| crystal | symmetry | system | method | remark | substitution energy [eV] |
|---|---|---|---|---|---|
| hexagonal zirconium monoxide | P-62m | P_O, 1 in every 18 substituted | BEEF-vdW | doubtful: it includes the strain energy of another functional's geometry | 4.93 |
| zinc-blende indium(III) phosphide | F-43m | Re_In, 1 in every 16 substituted | MS1 | - | 2.75 |